Simulation summary

H3O⁺-assisted hydrolysis of Si(OH)3–CH3 (a cluster mimicking low-k organosilica) at the Si–C bond in water, without additional explicit water molecules, etchant 1 mol L⁻¹, direct path (no adduct) | ωB97M-V/C-PCM//B3LYP-D4 (remark: this method missed its lab check; a structure keeps a stray imaginary mode; with so few waters the separated reactants lie too high, so the etchant seems too reactive) | ΔG of the reactant complex vs. separated reactants (25 °C): -18.9 kJ/mol
reaction of H3O⁺(aq) with the AlN model cluster Al(NH2)2(NH3)-NHAl(NH2)2(NH3) that hydrolyzes the Al–N bond, hydrolysis in 1 M etchant with 3 extra explicit solvent waters | LC-ωPBE-D3(BJ)/SMD//B3LYP-D4 (remark: this method missed its lab check; includes the metal's uptake of water; the metal may hold too few waters; forms with a further bridge, which can be much lower, were left out) | ΔG of the reactant complex vs. separated reactants (25 °C): -371.4 kJ/mol | ΔG‡ (Al–N cleavage, 25 °C, vs. separated reactants): -314.0 kJ/mol | G_rel of the product complex (25 °C, reference: infinitely separated reactants): -367.9 kJ/mol
HF2⁻-mediated Ge–O bond scission in the SiGe model cluster GeH(SiH3)2-OH in water, 3 additional explicit H₂O, etchant at 1 mol L⁻¹, associative reaction path | PBE0-D3(BJ)/SMD//B3LYP-D4 (remark: this method missed its lab check) | ΔG of the reactant complex vs. separated reactants (25 °C): 19.8 kJ/mol | free energy of intermediate 1 (adduct) at 25 °C with respect to the separated reactants: 38.9 kJ/mol | ΔG(TS2, 2 H transfers) vs. separated reactants at 25 °C: 47.5 kJ/mol | relative Gibbs energy of the adduct INT2 (25 °C, separated reactants as zero): 27.1 kJ/mol | G_rel of the product complex (25 °C, reference: infinitely separated reactants): 18.8 kJ/mol
H3PO4 attack on a Sn(OH)2F-OSn(OH)3 cluster representing SnO2 with Sn–O bond rupture in aqueous medium, extra explicit waters: 3, etchant: 1 M, path: new group binds to the metal first | ωB97M-V/C-PCM//B3LYP-D4 (remark: this method missed its lab check; includes the metal's uptake of water; the metal may hold too few waters; forms with a further bridge, which can be much lower, were left out) | ΔG of the reactant complex vs. separated reactants (25 °C): -95.6 kJ/mol | Gibbs free energy of the first transition state (Sn-O bond formation and H transfer) relative to the separated reactants at 25 °C: -107.0 kJ/mol | relative free energy of the pre-cleavage intermediate carrying a new non-aqua ligand on the metal (25 °C, sum of isolated reactants set to zero): -146.5 kJ/mol | G_rel of the product complex (25 °C, reference: infinitely separated reactants): -112.3 kJ/mol
the aqueous cleavage of the Ge-H bond of Ge(GeH3)3-H (a cluster model of germanium) by HF with H3O⁺, 3 further explicit waters, etchant at 1 mol/L, its parts already together, direct path with no adduct | ωB97M-V/SMD//B3LYP-D4 (remark: this method missed its lab check) | ΔG of the reactant complex vs. separated reactants (25 °C): 25.7 kJ/mol | free energy barrier measured from the isolated reactants at 25 °C for forming Ge–F and breaking Ge–H with 3 H transfers: 130.0 kJ/mol | G_rel of the product complex (25 °C, reference: infinitely separated reactants): 9.3 kJ/mol
cleavage by F⁻ ion in water of the Si-O bond linking Si(CH2Cl)(CH3)2 and OSiH3 in a cluster model of a silylated oxide or low-k film, 3 additional explicit H₂O, etchant at 1 mol L⁻¹, associative reaction path | ωB97M-V/SMD//B3LYP-D4 (remark: this method missed its lab check) | ΔG of the reactant complex vs. separated reactants (25 °C): 35.3 kJ/mol | G(TS1) − G(separated reactants) for Si–F formation at 25 °C: 80.3 kJ/mol | G_rel of the intermediate (adduct, 25 °C, separated reactants as reference): 66.2 kJ/mol | ΔG_TS2 relative to the free reactants (Si-O breaking, T = 25 °C): 80.5 kJ/mol | G_rel of the product complex (25 °C, reference: infinitely separated reactants): 67.1 kJ/mol
H3PO4-induced Sn–O bond scission in Sn(OH)3-OSi(OH)3 (a cluster representing tin silicate) in water, extra explicit waters: 3, etchant: 1 M, path: new group binds to the metal first | r²SCAN-D4/SMD//B3LYP-D4 (remark: this method missed its lab check; includes the metal's uptake of water; the metal may hold too few waters; forms with a further bridge, which can be much lower, were left out) | ΔG of the reactant complex vs. separated reactants (25 °C): -54.6 kJ/mol | Gibbs free energy of the first transition state (Sn-O bond formation and H transfer) relative to the separated reactants at 25 °C: -23.6 kJ/mol | G_rel of the product complex (25 °C, reference: infinitely separated reactants): -74.4 kJ/mol
Si–Si bond cleavage in the silicon cluster model SiH2F-SiH3 by HF2⁻ in the presence of NH4⁺ in aqueous solution, extra explicit H2O: 3, etchant: 1 mol/L, preassociated, mechanism: associative | ωB97M-V/SMD//B3LYP-D4 (remark: this method missed its lab check) | ΔG of the reactant complex vs. separated reactants (25 °C): 16.9 kJ/mol | Gibbs activation energy ΔG‡ of TS1 measured from the separate reactants (2 H transfers with formation of the Si-F bond, 25 °C): 31.2 kJ/mol | free energy of intermediate 1 (adduct) at 25 °C with respect to the separated reactants: 12.0 kJ/mol | ΔG(TS2, Si–Si cleavage) vs. separated reactants at 25 °C: 72.7 kJ/mol | Gibbs free energy of the second intermediate (bond cleaved, new group on the central atom) relative to the separated reactants at 25 °C: 65.9 kJ/mol | ΔG of TS3 vs. separated reactants (Si-O bond forming, 3 H transfers, 25 °C): 66.1 kJ/mol
the aqueous cleavage of the In-O bond of In(OH)2(H2O)-OIn(OH)2(H2O) (a cluster model of In2O3) by HF2⁻, 3 further explicit waters, etchant at 1 mol/L, a path on which the metal first binds the new group | ωB97M-V/C-PCM//B3LYP-D4 (remark: this method missed its lab check; includes the metal's uptake of water; the metal may hold too few waters; forms with a further bridge, which can be much lower, were left out) | ΔG of the reactant complex vs. separated reactants (25 °C): -87.5 kJ/mol | free energy of TS1 (forming In-F, breaking In-O) relative to isolated reactants at 25 °C: -60.9 kJ/mol | Gibbs free energy of the first intermediate (bond intact, new non-water ligand on the metal) relative to the separated reactants at 25 °C: -107.8 kJ/mol
the aqueous cleavage of the Si-N bond of Si(NH2)2(OH)-NHSiH3 (a cluster model of silicon nitride) by HF2⁻, no further explicit waters, etchant at 1 mol/L, associative path | r²SCAN-D4/SMD//B3LYP-D4 (remark: this method missed its lab check; with so few waters the separated reactants lie too high, so the etchant seems too reactive) | ΔG of the reactant complex vs. separated reactants (25 °C): 0.7 kJ/mol | G(TS1) − G(separated reactants) for Si–F formation at 25 °C: 55.4 kJ/mol | free energy of intermediate 1 (adduct) at 25 °C with respect to the separated reactants: -21.2 kJ/mol | ΔG of TS2 vs. separated reactants (H transfer, 25 °C): 55.0 kJ/mol | relative Gibbs energy of the adduct INT2 (25 °C, separated reactants as zero): 11.9 kJ/mol | G_rel of the product complex (25 °C, reference: infinitely separated reactants): -39.9 kJ/mol
aqueous-phase reaction of HF and H3O⁺ with the Si cluster model SiH(SiH3)(OH)-SiH3 that breaks the Si–Si bond, extra explicit H2O: 3, etchant: 1 mol/L, preassociated, mechanism: associative | r²SCAN-D4/SMD//B3LYP-D4 (remark: this method missed its lab check) | ΔG of the reactant complex vs. separated reactants (25 °C): 22.9 kJ/mol | Gibbs free energy of the first transition state (Si-F bond formation and H transfer) relative to the separated reactants at 25 °C: 79.1 kJ/mol | free energy of intermediate 1 (adduct) at 25 °C with respect to the separated reactants: 64.9 kJ/mol | relative Gibbs energy of the adduct INT2 (25 °C, separated reactants as zero): 30.7 kJ/mol | Gibbs energy of the third transition state relative to the separated reactants (Si-Si breaks and 2 H transfers, 25 °C): 110.8 kJ/mol | G_rel of the product complex (25 °C, reference: infinitely separated reactants): -83.6 kJ/mol
hydrated F⁻ and NH4⁺ cleaving the Ge-Ge bond of GeH(GeH3)(OH)-GeH3, a cluster model of Ge, with 3 extra waters treated explicitly, 1 mol L⁻¹ preassembled etchant, direct pathway involving no adduct | LC-ωPBE-D3(BJ)/SMD//B3LYP-D4 (remark: this method missed its lab check) | ΔG of the reactant complex vs. separated reactants (25 °C): 20.6 kJ/mol | relative Gibbs free energy of TS1 (Ge-F bond making, Ge-Ge bond breaking, 25 °C, separated reactants = 0): 126.8 kJ/mol | G(INT1) − G(separated reactants), bond-cleaved species with a new group at the center, 25 °C: 129.5 kJ/mol | Gibbs free energy of the second intermediate (bond cleaved, new group on the central atom) relative to the separated reactants at 25 °C: 134.1 kJ/mol | free energy of the third activated complex (H transfer) relative to the sum of the individual reactant free energies at 25 °C: 135.7 kJ/mol | G_rel of the product complex (25 °C, reference: infinitely separated reactants): 37.4 kJ/mol